First-principles data

We ran r2SCAN linear response on Na2MnN2 (space group Ibam, no. 72) and found that its magnon band width W_mag (linear-response method) is 463 meV, its linear-response Curie–Weiss temperature Θ_CW is -1968 K and its spin-wave velocity (linear response) is 174.9 km/s.